Simulation summary

With PBEsol, we obtain for ordered MgIn0.5Ga1.5O4 in R-3m an E_form of -2.12 eV per atom.
With mBEEF, we obtain for LaCuO in P4/nmm an E_form of -1.99 eV per atom.